Computed values

hydroxylated (101) face of α-cristobalite SiO₂ with 4.9 OH nm⁻² present as single silanols, band of the antisymmetric Hf-O stretch of OH bonded to Hf (one mode per cell) at the reacting site before the step Hf-O-H* + Hf(NMe2)4 → Hf-O-Hf(NMe2)3* + HNMe2 (earlier: HfCl4 binds at O-H and loses Cl as HCl, then H2O replaces the grafted group's Cl with OH, releasing HCl (three times)), 1.6 nm² cell; rev-vdW-DF2 (remark: not checked against measurements; less sure, as it couples to atoms that were held); infrared intensity (per cell, field normal to the surface): 0.4 km/mol